Computed values

Crystal  Symmetry  Case  Theory  Result
NF8Br  P2_1/m, #11  -  r2SCAN+D4  magnetic moment per atom 0.00 μ_B/atom
ScCuCd  P-62m  (30-32) surface  DFT-PBEsol  specific surface energy 1.35 J m⁻²